First-principles data

formula & space group & functional & bulk modulus [GPa] \\
\hline
Rh$_{2}$SnTe & P2$_{1}$ & r²SCAN+rVV10 & 125 \\
BaRuGeO & P4/nmm & r²SCAN+rVV10 & 108 \\